At the r2SCAN+D4 level, rhombohedral SSb2Se2 (R-3m) (orbitals: S Sb Se) shows a Se p-projected share of the highest occupied states of the isolated monolayer of 52 %, a S s contribution to the monolayer conduction band minimum of 9 %, a monolayer CBM S(p) fraction of 0.00 %, a Sb s contribution to the monolayer conduction band minimum of 4 %, a monolayer CBM Sb(p) fraction of 64 % and a Se s contribution to the monolayer conduction band minimum of 9 %.